## moncheite (PtTe2)
vdW-DF-cx results
electronic density of states near the Fermi level (within about 0.2 eV): 0.434 states/eV per atom

## MoO3 (space group Ama2)
PBE+D3(BJ) results
lowest optical phonon frequency at Γ (imaginary shown as negative): 74.26 cm-1
direction-averaged optical dielectric constant: 4.245
experimental value: MoO3 (Pnma): electronic permittivity = 5.31